First-principles data

Calculations on monoclinic NbCrBa2S6 [C2/m] with r2SCAN shifted to the HSE06 gap yield a refractive index at 589 nm for light polarized at 14° to a of 3.96, a b-axis refractive index at 589 nm of 4.03 and a principal refractive index at 589 nm (axis inclined 37° to c) of 4.52.